Computed values

Task: estimate the r2SCAN+rVV10 result for non-crystalline niobium titanium lanthanum oxide (Nb₀.₅₁Ti₀.₂₇La₀.₂₂O₂.₁₄₅) (remark: a learned potential made the glass).
Answer: density 4.839 g/cm^3, Young's modulus (Y) 87.326 GPa, average cation CN 6.062, average bond length d_avg 2.108 Å and ΔE_form -3.191 eV per atom

Q: What does r2SCAN with HSE06's shift give for non-crystalline tin aluminum indium oxide (Sn₀.₅₃Al₀.₄In₀.₀₇O₁.₇₆₅) (remark: a learned potential made the glass)?
A: The optical constant n at 633 nm is 1.939.

Task: estimate the r2SCAN with HSE06's shift result for non-crystalline Se-Te-Ge (38 at.% Te and 13 at.% Ge, balance Se) (remark: a learned potential made the glass).
Answer: optical constant n at 1550 nm 3.459

Q: What does r2SCAN+rVV10 give for amorphous Al89Si11 oxynitride with 50% N (remark: a learned potential made the glass)?
A: The density is 3.10 g/cm^3.